| Crystal | Space group | Method | Theoretical minimum direct energy gap [eV] | Density ρ [g/cm^3] |
|---|---|---|---|---|
| rhombohedral ZnAl2TiN4 | R3m, rhombohedral | HSE06 | 2.61 | 4.43 |